Computed values

1. moncheite (PtTe₂), +0.75% [11̄00]/[112̄0] shear strain: DFT-PBEsol (remark: without LO-TO splitting) top optical phonon 171 cm⁻¹
2. Pb₄SSeTe₂ (R3m, #160), pressure: 3 GPa: DFT-PBEsol (remark: without LO-TO splitting) top optical phonon 202 cm⁻¹